{"compound": "D019 Fe3Ga(21-30) slab", "method": "r2SCAN meta-GGA", "specific surface energy [J m-2]": 1.96}
{"compound": "ordered Mg0.8Hg0.2S(110) slab", "space_group": "Cmc2_1, #36", "method": "r2SCAN meta-GGA", "specific surface energy [J m-2]": 0.52}
{"compound": "Co2Fe8Si(111) slab", "space_group": "C2/m, #12", "method": "r2SCAN meta-GGA", "specific surface energy [J m-2]": 2.67}
{"compound": "AlFe3Nb2(21-30) slab", "space_group": "P6_3/mmc, #194", "method": "r2SCAN meta-GGA", "specific surface energy [J m-2]": 2.63}
{"compound": "CHf2Pb MAX phase(0001) slab", "method": "r2SCAN meta-GGA", "specific surface energy [J m-2]": 1.46}
{"compound": "NiAs2O6", "space_group": "P-31m", "system": "(10-12) surface", "method": "r2SCAN meta-GGA", "specific surface energy [J m-2]": 0.91}
{"compound": "Au3RbSn4(113) slab", "space_group": "P4/mmm, #123", "method": "r2SCAN meta-GGA", "specific surface energy [J m-2]": 0.41}
{"compound": "CrGeO5Y(010) slab", "space_group": "Pbam, #55", "method": "r²SCAN+U", "remark": "may be polar", "specific surface energy [J m-2]": 1.74}
{"compound": "ordered Sr0.2Ca0.8O(101) slab", "space_group": "C2/m, #12", "method": "r2SCAN meta-GGA", "specific surface energy [J m-2]": 0.73}
{"compound": "tetragonal CuZr2(107) slab", "method": "r2SCAN meta-GGA", "specific surface energy [J m-2]": 1.88}
{"compound": "CsK2O8P2Sc(0001) slab", "space_group": "P-3m1, #164", "method": "r2SCAN meta-GGA", "specific surface energy [J m-2]": 0.35}
{"compound": "Ca2I2Te(0001) slab", "space_group": "R-3m, #166", "method": "r²SCAN+rVV10", "specific surface energy [J m-2]": 0.09}
{"compound": "rhombohedral GaLaO3(10-14) slab", "method": "r2SCAN meta-GGA", "specific surface energy [J m-2]": 1.19}
{"compound": "Hf5Sn3(10-12) slab", "space_group": "P6_3/mcm, #193", "method": "r2SCAN meta-GGA", "specific surface energy [J m-2]": 1.60}
{"compound": "GeSc2Te4(001) slab", "space_group": "C2/m, #12", "method": "r2SCAN meta-GGA", "specific surface energy [J m-2]": 0.25}
{"compound": "Ni3Sb4Zr3(411) slab", "space_group": "I-43d, #220", "system": "spin polarisation off", "method": "r2SCAN meta-GGA", "remark": "may be polar", "specific surface energy [J m-2]": 1.41}
{"compound": "Mo4Sc3(001) slab", "space_group": "I4/mmm, #139", "method": "GGA-PBEsol", "specific surface energy [J m-2]": 0.85}
{"compound": "Ba2BiNbO6(0001) slab", "space_group": "R-3, #148", "method": "r²SCAN+rVV10", "specific surface energy [J m-2]": 0.83}
{"compound": "GaHf3N2(10-10) slab", "space_group": "P6_3/mmc, #194", "method": "r2SCAN meta-GGA", "specific surface energy [J m-2]": 1.71}
{"compound": "Ga3Ni4Sc2(041) slab", "space_group": "Cmce, #64", "system": "spin polarisation off", "method": "r2SCAN meta-GGA", "specific surface energy [J m-2]": 1.65}
{"compound": "AuCs3O(11-20) slab", "space_group": "P6_3/mmc, #194", "method": "r2SCAN meta-GGA", "specific surface energy [J m-2]": 0.14}
{"compound": "MnFeGa2", "space_group": "P4/mmm", "system": "(221) surface", "method": "r²SCAN+rVV10", "specific surface energy [J m-2]": 1.78}
{"compound": "Ag3Ga2InSe6(106) slab", "space_group": "I-4, #82", "method": "r²SCAN+rVV10", "specific surface energy [J m-2]": 0.51}
{"compound": "AgMn2Zn9(001) slab", "space_group": "P4/mmm, #123", "method": "r2SCAN meta-GGA", "specific surface energy [J m-2]": 1.07}